First-principles data

- Mn₂Ga₂S₅ in bilayer form: r2SCAN+rVV10 layer-breathing force constant per unit area (Kz) 44.1 GPa/nm, shear stiffness per unit area 12.3 GPa/nm, vertical separation Δz from the lower layer's top atom to the upper layer's bottom atom 3.168 Å
- MoMnTeO₆ in bilayer form: r2SCAN+rVV10 (remark: this method failed a lab check: normal stiffness) layer-breathing force constant per unit area (Kz) 114.5 GPa/nm
- bilayer WAg2S4: r2SCAN+rVV10 layer-breathing force constant per unit area (Kz) 44.4 GPa/nm, shear stiffness per unit area 13.0 GPa/nm, vertical separation Δz from the lower layer's top atom to the upper layer's bottom atom 2.541 Å
- RhNiTe₄ in bilayer form: r2SCAN+rVV10 layer-breathing force constant per unit area (Kz) 93.5 GPa/nm, shear stiffness per unit area 21.2 GPa/nm, vertical separation Δz from the lower layer's top atom to the upper layer's bottom atom 2.639 Å
- InSiS₃ in bilayer form: r2SCAN+rVV10 layer-breathing force constant per unit area (Kz) 47.8 GPa/nm, shear stiffness per unit area 10.1 GPa/nm, vertical separation Δz from the lower layer's top atom to the upper layer's bottom atom 3.201 Å
- NbCoTe₂ in bilayer form: r2SCAN+rVV10 layer-breathing force constant per unit area (Kz) 54.6 GPa/nm, shear stiffness per unit area 13.3 GPa/nm, vertical separation Δz from the lower layer's top atom to the upper layer's bottom atom 2.739 Å
- CuC₂S₂O₆F₆ in bilayer form: r2SCAN+rVV10 (remark: this method failed a lab check: normal stiffness) layer-breathing force constant per unit area (Kz) 50.2 GPa/nm
- TiNbTe₄ in bilayer form: r2SCAN+rVV10 layer-breathing force constant per unit area (Kz) 55.9 GPa/nm, shear stiffness per unit area 24.4 GPa/nm, vertical separation Δz from the lower layer's top atom to the upper layer's bottom atom 3.243 Å
- bilayer TaOsSe4: r2SCAN+rVV10 layer-breathing force constant per unit area (Kz) 58.0 GPa/nm, shear stiffness per unit area 19.6 GPa/nm, vertical separation Δz from the lower layer's top atom to the upper layer's bottom atom 2.699 Å
- bilayer Sr3Fe2O5Br2: r2SCAN+rVV10 (remark: this method failed a lab check: normal stiffness) layer-breathing force constant per unit area (Kz) 35.9 GPa/nm
- bilayer Ta2Se: r2SCAN+rVV10 layer-breathing force constant per unit area (Kz) 72.3 GPa/nm, shear stiffness per unit area 32.9 GPa/nm, vertical separation Δz from the lower layer's top atom to the upper layer's bottom atom 2.776 Å
- AlTe in bilayer form: r2SCAN+rVV10 layer-breathing force constant per unit area (Kz) 34.5 GPa/nm, shear stiffness per unit area 9.4 GPa/nm, vertical separation Δz from the lower layer's top atom to the upper layer's bottom atom 3.616 Å